Simulation summary

formula	space group	system	functional	remark	result
bare C54-TiSi2(001)	-	surface Ti atom (bonded to 8 Si, and to F of the adsorbate; 0.1 Å above the adsorbate-free surface's top heavy atom; one of 2 alike) beside intact adsorbed TiF4, coverage 0.64 per nm²	PBEsol ΔSCF on r²SCAN+rVV10 geometries	its lab check passed, but had no case like this; the thin slab distorts; the surface is metastable, as it has a lower form; its calibration, in a metal, may not carry over	Ti 2p3/2 core-level binding energy (CLBE, Fermi-level reference, aligned to one measured peak) 454.22 eV
aqueous-phase Zr–O bond scission in the ZrO2 cluster model Zr(OH)3-OZr(OH)3 by HO2⁻ without O–O cleavage in the anion	-	3 further explicit waters, etchant at 1 mol/L, a second alternative to the lowest path found, a path on which the metal first binds the new group	PBE0-D3(BJ)/SMD//B3LYP-D4	this method missed its lab check; the metal has fewer neighbors than in many solids, so may react far more easily than its film; the metal may hold too few waters; ωB97M-V's barriers on metals are below measured ones; forms with a further bridge, which can be much lower, were left out	Gibbs free energy barrier at 25 °C (largest rise from the reactants or any preceding minimum) 32.8 kJ/mol
monoclinic HfO2	No. 14	Rh(Hf), charge 0, spin 1/2, about C1 symmetry, nucleus: O with 1 Rh at 1.96 Å and 2 Hf at 2.07 to 2.09 Å, 1.96 Å from the atom with the most spin	DD-PBE0 on HSE06 geometries	-	a_iso(¹⁷O) -0.71 MHz; anisotropic part b of the ¹⁷O hyperfine interaction (A∥ = a_iso + 2b) -3.83 MHz; quadrupolar coupling constant χ of oxygen-17 -6.54 MHz; spin density integrated over the atom's Voronoi cell 0.002 electrons
silicon (100) surface in the 2×1 reconstruction with one hydrogen atom at each end of every dimer	-	etch step (*Si)2(*SiH)Si• + CH3Cl(g) → (*Si)2(*SiH)SiCl + CH3(g) (the dangling bond taking Cl from CH3Cl), 1.18 nm² supercell	HSE06-D3(BJ)//r²SCAN+rVV10	its k-points omit Γ, so the gap may be too wide	calculated Eg of the thin slab before reaction, surface states included 1.47 eV; slab HOMO energy vs. vacuum before the reaction step -5.29 eV; position of the slab's lowest empty level prior to reaction, with the vacuum level set to zero -3.82 eV; calculated electronic band gap of the thin slab in the transition structure, with surface states included 1.31 eV; calculated band gap Eg of the thin slab after reaction (surface states included, any gas-phase product removed) 2.10 eV; highest occupied energy level of the slab relative to vacuum after the reaction step and removal of any gaseous product -5.71 eV
amorphous Ga-Zn oxide (Ga:Zn = 1:5)	-	Zn atom (with a share of the trapped electrons; neighbours O at 1.99, 2.01 and 2.13 Å; nearest metal Zn at 2.48 Å; 1.72 Å from the defect) at an O vacancy holding one H (charge -1; as H on metal; the missing O was bonded to 4 Zn; nearest metals Zn at 1.6 Å, Zn at 1.7 Å, Zn at 1.7 Å, Zn at 2.2 Å and Zn at 3.5 Å)	HSE06 on r²SCAN geometries	such values missed their lab check; a learned potential made the glass; metals trap two of the electrons, and in HSE06 such forms are almost never as stable as charge +1	electric quadrupole interaction constant C_Q(⁶⁷Zn) 18.7 MHz; EFG tensor asymmetry 0.73
3C-SiC	F-43m	vacancy of C next to interstitial H, 3C polytype, charge 0, C2v symmetry, atom: the defect's H, with 2 Si as neighbours	r²SCAN	-	Einstein wavenumber ν̃_E in the stiffest direction with the remaining atoms held fixed 1275 1/cm; ν̃_E (intermediate-stiffness axis, all other atoms fixed) 1024 1/cm; Einstein wavenumber along the softest principal axis (all other atoms fixed) 896 1/cm
clean (111) face of In2O3 in the bixbyite structure	-	etch step ClF3(g) → ClF2 (on 1 In and 1 O) + F (on 2 In) (ClF3 breaking its Cl-F bond), 1.78 nm² supercell	HSE06-D3(BJ)//r²SCAN+rVV10	-	calculated Eg of the thin slab before reaction, surface states included 2.35 eV; slab HOMO energy vs. vacuum before the reaction step -7.22 eV; position of the slab's lowest empty level prior to reaction, with the vacuum level set to zero -4.87 eV; calculated electronic band gap of the thin slab in the transition structure, with surface states included 2.38 eV; calculated electronic gap of the thin slab model with surface-bound products, counting surface states 2.37 eV
h-BN-like bulk AlN (layers kept flat) with 18.8% of the cations replaced by Be and 6.25% of the N atoms removed for charge compensation	-	fully relaxed, single Al39Be9N45 SQS	r²SCAN+rVV10	-	cell volume normalised by the number of cation sites 18.83 Å3; axial ratio 1.248
m-ZrO2	-	Ta(Zr)-Ca(Zr), charge 0, spin 1/2, about C1 symmetry, nucleus: Ta with 7 O at 1.85 to 2.27 Å, part of the defect, 4.4 Å from the atom with the most spin	r²SCAN on HSE06 geometries	transition-metal guests' couplings missed their lab check; this charge is never the stable one; the isotropic part lacks core polarization; in a test radical the isotropic part was over 25% off the all-electron value	anisotropic hf constant b(¹⁸¹Ta) (defined by A∥ = a + 2b) -0.10 MHz
single O atom inserted into amorphous Ti42C17N41	-	in one cell, at the most stable site, with nearby atoms Ti 1.75, Ti 1.94, N 2.55 Å away	r²SCAN	a learned potential made the glass	net Bader charge of the oxygen atom -1.08 e; estimated partial volume per O atom 4.6 Å3; largest displacement magnitude among host atoms (on N) 0.91 angstrom
vacant Si site near the interface between a pseudomorphic Si0.5Ge0.5 layer and its Si(001) substrate	-	Si0.5Ge0.5 side of interface 1, d = 2.1 Å, NN = 1 Ge + 3 Si	HISS	one site in one model; the same calculation in HSE06 missed its lab check	effective correlation energy U for defect charge q = -1 0.42 eV
C2H6 adsorbate on a substrate-free WS2 monolayer	-	intact molecule, surface coverage 0.72 nm^-2	r²SCAN+rVV10	-	adsorption-induced deformation energy of the surface 0.00 eV; deformation energy of the adsorbate 0.00 eV; E_int between the deformed adsorbate and surface -0.19 eV; nonlocal correlation contribution to the adsorption energy (dispersion) -0.15 eV
InAlP2	No. 115	C(i), μi = μi(pure element) for every species	rev-vdW-DF2 with HSE06 band edges	a lower state may be missing; not checked against measurements	defect formation energy at mid-gap 4.29 eV; defect charge state q (EF at midgap) 1 e
a-In-Zn-O (cation ratio In:Zn = 5:1)	-	In atom (bonded to 4 O; 3.63 Å from the defect) at an O vacancy (charge 0; the missing O was bonded to 3 In; nearest metals In at 1.8 Å, In at 1.9 Å, In at 2.2 Å, Zn at 3.4 Å and Zn at 3.5 Å)	r²SCAN	such values missed their lab check, which had only other elements; a learned potential made the glass; it may ionize in a larger cell; includes a lasting rearrangement of the glass	¹¹⁵In C_Q 270 MHz; EFG tensor asymmetry 0.70
Ta2C	No. 164	Hf(Ta), rich limits from the elemental reference phases or the onset of spontaneous vacancy formation, neglecting secondary compound phases	RPBE on r²SCAN geometries	not checked against measurements	defect formation energy of dissolved Hf, Ta-rich chemical potentials, bulk Hf reference 0.04 eV; defect formation energy of dissolved Hf, C-rich chemical potentials, bulk Hf reference -0.96 eV
amorphous GeS2	-	one CH4 molecule, at one cell's lowest site, centred 3.81 Å from the nearest atom of the undisturbed glass, closest contact H to S 3.12 Å, at rest	r²SCAN+rVV10	a learned potential made the glass	13th largest harmonic wavenumber of the guest species with the host immobilized 70 1/cm